We ran DFT (PBE) on VMo2NbO8 in Pmmm (remark: doubtful) and found that its theoretical electronic band gap is 0.00 eV.
We ran HSE06@PBE on the (010) surface of AgTlTe in Pnma (9.7 Å film) and found that its theoretical electronic band gap is 1.52 eV.
When SnGe3S2Te2 in Pm is calculated with DFT (PBE), the theoretical electronic band gap is 0.65 eV.
We ran DFT (PBE) on SiGe in Pmma and found that its theoretical electronic band gap is 0.26 eV. In the lab, Si0.5Ge0.5 (alloy, amorphous) shows an optical gap of 1.45 eV (film, hydrogenated a-Si,Ge:H, about 50 at.% Ge, glow discharge, Tauc plot).